* W at the Σ7 (321)[-111] symmetric tilt grain boundary in fcc Cu, one solute atom per 0.96 nm²: PBEsol (remark: only its sign in r2SCAN was checked against measurements) solute-induced change in the work of separation per solute atom in the Rice-Wang model, solute staying where cleavage leaves it (negative = embrittling) 1.05 eV